{"formula": "orthorhombic HfTi2SnO8", "sg": "#44", "xc": "DFT-HSE06", "remark": "doubtful: it includes the strain energy of another functional's geometry", "formation energy referenced to the Immm phases of HfTi3O8 and HfSn3O8 [meV atom⁻¹]": 15.87}